DFT results

crystal & system & method & remark & O 1s BE shift (initial state only) vs. mean O BE of the defect-free film [eV] & ΔE_B(O 1s, initial state) with respect to the same site in the defect-free cell [eV] \\
\hline
InGaZnO₄ (amorphous, quench rate = 270 K/ps) & O atom (bonded to 1 In and 3 Zn; 2.89 Å from the defect) at an O vacancy (charge 0; the missing O was bonded to 1 In and 2 Zn; nearest metals Zn at 1.4 Å, In at 1.7 Å, Zn at 1.8 Å, In at 3.2 Å and Zn at 3.5 Å) & r²SCAN & not checked against measurements; a learned potential made the glass; the structure isn't a minimum in HSE06; with the core hole its sign may differ & -0.14 & 0.12 \\
amorphous In-Ga-Zn oxide (In:Ga:Zn = 4:2:3) & O atom (bonded to 1 In, 2 Ga and 1 Zn; 2.91 Å from the defect) at interstitial H (charge +1; as a hydroxyl; nearest metals Ga at 2.4 Å, Zn at 2.5 Å, In at 2.5 Å, Zn at 2.7 Å and In at 2.7 Å) & r²SCAN & not checked against measurements; a learned potential made the glass; without the cell's charged background, about 0.2 eV higher per unit of positive charge; with the core hole its sign may differ & 0.87 & 0.16 \\